First-principles data

Q: What does r2SCAN give for a dilute Mn dopant in In1 Pt1 Sr1 [Pnma, #62] (remark: it replaces In; with a chemical potential of -0.7 eV for the replaced atom)?
A: The enthalpy of dissolution of the solute from its elemental form is 0.18 eV.

Task: estimate the r2SCAN result for a dilute P dopant in Ta$_{2}$Si (ditantalum silicide) [I4/mcm, #140] (remark: it replaces Si; with a chemical potential of -1.64 eV for the replaced atom).
Answer: enthalpy of dissolution of the solute from its elemental form -1.91 eV

Q: What does r2SCAN give for a dilute Si dopant in Bi1 O2 Y2 [I4/mmm, #139] (remark: it replaces Bi; with a chemical potential of -0.93 eV for the replaced atom)?
A: The enthalpy of dissolution of the solute from its elemental form is 0.80 eV.

Task: estimate the r2SCAN result for a dilute Ru solute in delta-WN [P-6m2] (remark: it replaces W; with a chemical potential of 0.0 eV for the replaced atom).
Answer: enthalpy of dissolution of the solute from its elemental form 0.23 eV

Task: estimate the r2SCAN result for a dilute Zn dopant in Cr (chromium metal) [Im$\bar{3}$m, #229] (remark: it replaces Cr).
Answer: enthalpy of dissolution of the solute from its elemental form 0.45 eV, dissolution energy at saturation 0.62 eV and volume change 3.9 Å³ per solute atom

Q: What does r2SCAN give for a dilute La dopant in kagome Fe$_{3}$Sn$_{2}$ (remark: it replaces Sn; with a chemical potential of 0.0 eV for the replaced atom)?
A: The enthalpy of dissolution of the solute from its elemental form is -0.22 eV.

Task: estimate the r2SCAN result for a dilute Se dopant in 4H-elemental silver [P6$_{3}$/mmc, #194] (remark: it replaces Ag).
Answer: enthalpy of dissolution of the solute from its elemental form 0.02 eV, dissolution energy at saturation 0.42 eV and volume change 4.8 Å³ per solute atom

Q: What does r2SCAN give for dilute La$_{Ti}$ in rocksalt titanium monocarbide [Fm$\bar{3}$m, #225] (remark: with a chemical potential of -1.96 eV for the replaced atom)?
A: The enthalpy of dissolution of the solute from its elemental form is 5.38 eV.